DFT results

formula; symmetry; functional; result
Y3O2F5; No. 62; r2SCAN; "minimum yttrium–oxygen bond distance d_min 2.20 Å; minimum yttrium–fluorine bond distance d_min 2.22 Å"
La2Au3Ga5; No. 72; r2SCAN; "minimum gold–gallium bond distance d_min 2.52 Å; minimum lanthanum–gallium bond distance d_min 3.29 Å"
Ca8Fe5Al3O20; P1; r²SCAN+U; "minimum iron–oxygen bond distance d_min 1.85 Å; minimum aluminum–oxygen bond distance d_min 1.86 Å; minimum calcium–oxygen bond distance d_min 2.32 Å"
Rb3PbF6; P21/c; r2SCAN; "minimum lead–fluorine bond distance d_min 2.24 Å; minimum rubidium–fluorine bond distance d_min 2.71 Å"